Simulation summary

formula & space group & case & theory & result \\
\hline
MgIrAgIn & F-43m & - & r2SCAN+SOC & density of electronic states g(E) within roughly 0.4 eV on either side of the Fermi level 0.393 states/eV per atom \\
monoclinic ordered Sn$_{0.5}$Si$_{3.5}$C & Cm, monoclinic & - & optB86b-vdW & density of electronic states g(E) within roughly 0.4 eV on either side of the Fermi level 0.060 states/eV per atom \\
Sc2AsTe & P63/mmc & (11-20) surface, 5.9 Å film & HSE12 & density of electronic states g(E) within roughly 0.4 eV on either side of the Fermi level 0.356 states/eV per atom \\
monoclinic Al$_{3}$Ti$_{2}$Hf$_{4}$C$_{3}$ & C2/c, monoclinic & boron incorporated on the carbon sublattice (B$_{C}$) (site 2 of 2), 1 in 6 & HISS & density of electronic states g(E) within roughly 0.4 eV on either side of the Fermi level 0.280 states/eV per atom \\
orthorhombic Al$_{3}$CoRu$_{2}$ & Fmmm, orthorhombic & platinum incorporated on the aluminum sublattice (Pt$_{Al}$) (next to 2 Co and 6 Ru), 1 in 12 & r2SCAN+rVV10+SOC & density of electronic states g(E) within roughly 0.4 eV on either side of the Fermi level 0.522 states/eV per atom \\
6H-BaFeO3 & P63/mmc & Li substituting for Fe (site 2 of 2), 1 in 6 & r²SCAN & density of electronic states g(E) within roughly 0.4 eV on either side of the Fermi level 0.091 states/eV per atom; spin polarisation of the electronic states near the Fermi level 23.06 %; M$_{tot}$ per cell 17 Bohr magnetons; largest local spin magnetic moment μ$_{spin}$ 3.712 Bohr magnetons \\
monoclinic GaY$_{4}$AsS$_{2}$ & P2/m, monoclinic & neutral arsenic monovacancy (V$_{As}$), 32-atom cell & HSE06 & density of electronic states g(E) within roughly 0.4 eV on either side of the Fermi level 0.264 states/eV per atom \\
La2Pd4InAl3 & C222 & neutral In-on-La antisite, 30-atom cell & HSEsol & density of electronic states g(E) within roughly 0.4 eV on either side of the Fermi level 0.469 states/eV per atom \\
BaPt2Ga2 & I4/mmm & K substituting for Ba, 1 in 5 & r2SCAN+SOC & density of electronic states g(E) within roughly 0.4 eV on either side of the Fermi level 0.488 states/eV per atom \\
tetragonal ordered PdIn$_{0.75}$Al$_{0.25}$ & P4/mmm, tetragonal & magnesium incorporated on the indium sublattice (Mg$_{In}$) (next to 1 Al, 5 In and 8 Pd), 1 in 12 & r2SCAN+SOC & density of electronic states g(E) within roughly 0.4 eV on either side of the Fermi level 0.297 states/eV per atom \\
monoclinic SnInAu & Cm, monoclinic & zinc incorporated on the indium sublattice (Zn$_{In}$) (site 2 of 4), 1 in 12 & LDA & density of electronic states g(E) within roughly 0.4 eV on either side of the Fermi level 0.370 states/eV per atom \\
trigonal In$_{3}$AuCo & P3m1, trigonal & - & r2SCAN+SOC & density of electronic states g(E) within roughly 0.4 eV on either side of the Fermi level 0.380 states/eV per atom \\